Simulation summary

Calculations on the (010) surface plane of CaAg<sub>2</sub>GeF<sub>8</sub> in No. 65 (7.6-Å-thick slab) with HSE06 yield a calculated smallest direct gap of 4.142 eV.